First-principles data

amorphous In-Ga-Zn oxide (In:Ga:Zn = 3:1:2), O atom (bonded to 1 In, 1 Ga and 1 Zn; to 1 In, 1 Ga and 2 Zn without the defect; 1.80 Å from the defect) at interstitial H (charge +1; as a hydroxyl; nearest metals In at 2.6 Å, In at 2.7 Å, In at 2.7 Å, Zn at 2.9 Å and Ga at 3.0 Å); r²SCAN (remark: such values missed their lab check; a learned potential made the glass; the structure isn't a minimum in HSE06); ¹⁷O quadrupolar coupling constant C_Q 3.97 MHz; EFG asymmetry parameter η 0.89
fluorine adatom on CO-precovered iridium (211) (7.3 × 10¹⁴ CO per cm²), slab area 1.09 × 10⁻¹⁴ cm² per cell; r2SCAN+rVV10//rev-vdW-DF2 (remark: the same calculation in rev-vdW-DF2 missed its lab check on clean surfaces; the layer rearranges into a lower form than its reference); ΔE_ads (negative for stable adsorption) -3.73 eV; weakening of adsorption relative to the clean surface (positive if weaker) 0.46 eV
ZnSe (F-43m), slip by 1/2[1-10] on (110); r²SCAN; modulus of the Burgers vector for this slip 4.007 angstrom
bond-breaking attack by aqueous F⁻ on the Si–O bond of the Hf-silicate model cluster Si(OH)3–OHf(OH)3, 3 additional explicit water molecules, 1 M etchant, associative mechanism; ωB97M-V/SMD//B3LYP-D4 (remark: this method missed its lab check; includes the metal's uptake of water; the metal may hold too few waters; forms with a further bridge, which can be much lower, were left out); ΔE_elec of the reactant complex vs. separated reactants -149.6 kJ mol⁻¹; TS1 electronic energy relative to the free reactants (Si-F bond forms) -86.0 kJ mol⁻¹; adduct-intermediate electronic energy measured from the reactants at infinite separation -122.5 kJ mol⁻¹; electronic energy of the silicon–oxygen bond cleavage transition state (TS2) referenced to the infinitely separated reactants -103.5 kJ mol⁻¹; electronic energy of the post-reactive complex measured from the reactants at infinite separation -114.1 kJ mol⁻¹
bare Rh(111), surface Rh atom (bonded to 9 Rh, and to F of the adsorbate; level with the adsorbate-free surface's top heavy atom; one of 3 alike) beside adsorbed atomic F, coverage 1.01 per nm²; r2SCAN+rVV10; minimum bond distance r_min(Rh–Rh) 2.60 angstrom; maximum bond distance r_max(Rh–Rh) 2.74 angstrom; length of the Rh-F bond to the adsorbed species 2.21 angstrom
gallium(III) arsenide (F-43m), Ga-site Zn in the core of the 90° Ga-core Shockley partial, Burgers vector 1/6⟨112⟩, line along ⟨110⟩, glide plane (111), core structure: glide set, with the double-period reconstruction, one defect per 16.0 Å of line; HSE06 on r2SCAN geometries (remark: not checked against measurements); thermodynamically stable defect charge state at the core, midgap Fermi level 1 e; lowest-formation-energy charge state in the bulk crystal, E_F at midgap -1 e
CH3O(ads) → CH3(ads) + O(ads) on hexagonal MoSi2(10-11) (Si termination); rev-vdW-DF2; C-O bond length in the transition state (breaking bond) 2.20 angstrom; transition-state imaginary-mode wavenumber with immobile slab atoms, sign dropped 401 1/cm; net QTAIM charge on the adsorbate in the transition state -1.14 e; E_ZPE(TS) − E_ZPE(IS) -0.13 eV
melt-quenched amorphous InGaZnO4 (quench rate 270 K/ps), Zn atom (with a share of the trapped electrons; neighbours O at 1.91 and 1.93 Å; nearest metal In at 2.61 Å; 1.48 Å from the defect) at an O vacancy holding one H (charge -1; as H on metal; the missing O was bonded to 2 In and 1 Ga; nearest metals Zn at 1.5 Å, In at 1.9 Å, Zn at 2.1 Å, Zn at 2.6 Å and Ga at 3.0 Å); r²SCAN (remark: a learned potential made the glass; metals trap two of the electrons, and in HSE06 such forms are almost never as stable as charge +1; includes a lasting rearrangement of the glass); excess s-electron population in the atomic sphere over that of the same atom in the absence of the defect 0.12
Pca2₁ ZrO2 with 3.12% Ca on cation sites, compensated by vacancies on 1.56% of O sites, (111) thin film, in-plane biaxial strain +3%, one Zr31CaO63 quasirandom supercell, homogeneous ferroelectric switching along the Pbcm path in which O²⁻ penetrates the cation planes; DFT-LDA (remark: not checked against measurements); transition-state energy for polarization switching, relative to the initial polar state 153.0 meV per formula unit; energy difference between the reversed and initial states at fixed dopant positions -4.4 meV per formula unit; half of the polarisation reversal 2P_s along the c-axis 80.2 μC cm⁻²
a-GaZnO (Ga:Zn = 1:2), O atom (bonded to 4 Zn; 2.78 Å from the defect) at an O vacancy holding one H (charge -1; as H on metal; the missing O was bonded to 1 Ga and 3 Zn; nearest metals Zn at 1.5 Å, Zn at 1.6 Å, Zn at 1.8 Å, Zn at 2.0 Å and Zn at 3.3 Å); r²SCAN (remark: not checked against measurements; a learned potential made the glass; metals trap two of the electrons, and in HSE06 such forms are almost never as stable as charge +1; without the cell's charged background, about 0.2 eV higher per unit of positive charge; with the core hole its sign may differ); ΔE_B(O 1s, initial state) with respect to the pristine-film O average -0.31 eV; O 1s BE shift (initial state only, same atom, defective minus pristine) 0.13 eV
gas-phase reaction Hf(NMe2)3(NEt2) → HfH(NMe2)3 + EtN=CHMe; transition-state theory on ωB97M(2)//PBE0-D3(BJ) (remark: not checked against measurements; the saddle lies below the separated products); log10 of the HPL rate constant k∞ in s⁻¹ at 200 °C -5.0; log10 of the HPL rate constant k∞ in s⁻¹ at 300 °C -1.8; log10 of the HPL rate constant k∞ in s⁻¹ at 400 °C 0.4
Ga-doped m-ZrO2 (P21/c), 12.5 cat% Ga, with 3.12% compensating O vacancies, Zr28Ga4O62 SQS supercell, one configuration, matched to the polar phase's (001) plane at -2% biaxial strain, own lowest-energy orientation; r2SCAN+rVV10; mean Born dynamical charge of Ga 3.59 e; mean Born dynamical charge of Zr 5.23 e; mean Born dynamical charge of O -2.59 e
wurtzite Al0.67Sc0.33N(0001) capacitor with short-circuited Al(111) electrodes, 8 cation planes thick, ordered alloy with zigzag chains of the rarer cation, fcc Al strained to fit the film, abrupt single-domain model, with 1 N removed and 1 O added for each outermost cation at its top interface, polarized toward the top interface; RPBE on r2SCAN+rVV10 geometries (remark: not checked against measurements; an electrode reconstructed; carriers spilled into the film in r2SCAN+rVV10, so barriers and fields reflect a pinned band edge, not the interface); normal component of the electric field within the film (negative if directed against the polarisation) -6.0 MV/cm
(101) surface of α-cristobalite SiO2 with a single-silanol density of 4.9 nm⁻², etch step (*O)3Si(OCH3) + HF(g) + H2O(g) → (*O)2SiF(OCH3) + *OH + H2O(g) (HF breaking the Si-O back bond, with H2O as the proton's relay), simulation box with 1.63 nm² in-plane area; HSE06-D3(BJ)//r2SCAN+rVV10 with a CCSD(T) cluster correction (remark: not checked against measurements); E_coads (both molecules before reaction, negative when bound) -1.26 eV; ΔE (separated reactants → separated products) 0.40 eV
pair of neutral Zn and Ba atoms in vacuum, lowest state found, E_int/V_nn, with V_nn the nuclear repulsion energy; scalar-relativistic r2SCAN (remark: not checked against measurements); Coulomb screening function at an internuclear distance of 0.3 Å 0.123; Coulomb screening function at an internuclear distance of 0.35 Å 0.0967; Coulomb screening function at an internuclear distance of 0.4 Å 0.0773; Coulomb screening function at an internuclear distance of 0.45 Å 0.0610; Coulomb screening function at an internuclear distance of 0.5 Å 0.0487; Coulomb screening function at an internuclear distance of 0.6 Å 0.0325
gas-phase reaction W(NEt2)5 → WH(NEt2)4 + EtN=CHMe; transition-state theory on r2SCAN-D4//PBE0-D3(BJ) (remark: not checked against measurements); log10 of the HPL rate constant k∞ in s⁻¹ at 200 °C -2.7; log10 of the HPL rate constant k∞ in s⁻¹ at 300 °C 0.1; log10 of the HPL rate constant k∞ in s⁻¹ at 400 °C 2.1
hafnium orthosilicate (I4_1/amd), F substituting for O neighboring a vacant O site, lowest-energy structure taken separately for each charge; HSE (remark: not checked against measurements); E_f(strained) − E_f(unstrained) for q = +3 at E_F = E_VBM, hydrostatic ΔV/V_0 = -1.5% 112 meV; E_f(strained) − E_f(unstrained) for q = +3 at E_F = E_VBM, hydrostatic ΔV/V_0 = +1.5% -122 meV; strain-induced shift in formation energy under -2% in-plane biaxial strain on (001), q = +3, E_F = E_VBM 164 meV; strain-induced shift in formation energy under +2% in-plane biaxial strain on (001), q = +3, E_F = E_VBM -203 meV; change in defect formation energy at -1% strain under uniaxial stress along [100] for charge state +3, most favorable orientation, Fermi level at the VBM 2 meV; change in defect formation energy at +1% strain under uniaxial stress along [100] for charge state +3, most favorable orientation, Fermi level at the VBM -96 meV
In-Ga-Zn oxide (amorphous, 4:2:3 metal atomic ratio), O atom (bonded to 3 In and 1 Zn; 3.65 Å from the defect) at an O vacancy (charge +2; the missing O was bonded to 2 In, 1 Ga and 1 Zn; nearest metals Zn at 2.0 Å, In at 2.2 Å, Ga at 2.3 Å, In at 2.6 Å and Zn at 3.1 Å); r²SCAN (remark: not checked against measurements; a learned potential made the glass; without the cell's charged background, about 0.2 eV higher per unit of positive charge; with the core hole its sign may differ); ΔE_B(O 1s, initial state) with respect to the pristine-film O average -0.21 eV; O 1s BE shift (initial state only, same atom, defective minus pristine) -0.29 eV
4H-carborundum (P6_3mc), W substituting for Si, 4H polytype, charge +2, on the Si site with 4 C at 1.88 to 1.89 Å, atom: C with 3 Si at 1.93 Å and 1 W at 1.96 Å, 2.0 Å from the defect; r2SCAN ΔSCF (remark: such values missed their lab check); C 1s binding energy shift with respect to the corresponding site in the pristine bulk 1.26 eV; C 1s BE shift referenced to the mean over C sites in the pristine host 1.28 eV; C 1s initial-state CLS vs. the equivalent site in defect-free bulk 1.52 eV; screening contribution to the C 1s binding-energy shift with respect to the corresponding site in the pristine crystal -0.26 eV
zirconium orthosilicate (I4_1/amd), W interstitial; HSE; minimum W–O interatomic distance in charge state +6 1.75 angstrom; minimum W–O interatomic distance in charge state +5 1.76 angstrom; minimum W–O interatomic distance in charge state +3 2.02 angstrom; minimum W–O interatomic distance in charge state +2 2.07 angstrom; minimum W–O interatomic distance in charge state +1 2.13 angstrom; minimum W–O interatomic distance in charge state 0 2.12 angstrom
low-k organosilicate glass (SiCOH) with a 1:1 CH3:Si ratio (Si22C22O33H66 supercell), reaction Si-O + H2 → Si-H + H-O of one molecule with one Si-O bond, single representative site, Si-O length 1.63 Å, attacked Si coordination 3 O + 1 C, leaving O coordination 2 Si, Si-O-Si angle 133 deg, intact molecule beside the bond; r2SCAN+rVV10 (remark: the glass is a bond-switching model); interatomic distance from the attacked Si center to the leaving-group O 1.63 angstrom; distance of the molecule's attacking hydrogen atom from the attacked silicon atom 3.71 angstrom; internuclear distance r between the attacking and transferred H atoms of the molecule 0.74 angstrom; separation between the departing oxygen and the hydrogen being transferred 2.54 angstrom
reaction CoH(PF3)4(g) + Al(CH3)3(g) → CoAl(s) + 4 PF3(g) + C2H6(g) + CH4(g); ωB97M(2) with measured sublimation enthalpies and rev-vdW-DF2's formation energy of the solid (remark: the same calculation in ωB97M-V missed its lab check); enthalpy change of the reaction at 298 K 1.82 eV
pristine Mo(110), ordered monolayer of the alkyne C20H38 (R-C≡CH → RCC* + ½ H2, R = octadecyl), 4.09 molecules per square nanometre, with 2 in the computational cell; rev-vdW-DF2; number of gauche defects in the tails 0 per cell; mean number of adsorbate–substrate bonds 6 per molecule; mean C_ads–Mo_surf bond length 2.22 angstrom
a-Si3N4 with 4.3 NH2/nm² and 4.3 NH/nm², reaction benzotriazole → C6H4N3* + H* (by N-H scission, opening one of the surface's Si-N bonds), 1.16 nm² of surface per supercell; optB88-vdW//r2SCAN+rVV10 (remark: r2SCAN+rVV10 missed its lab check on barriers; its edge-sharing tetrahedra may be unusually reactive; one patch of a glass that a learned potential made; the slab has a lower form); activation barrier relative to the adsorbed state 0.50 eV; TS energy relative to separated reactants -0.70 eV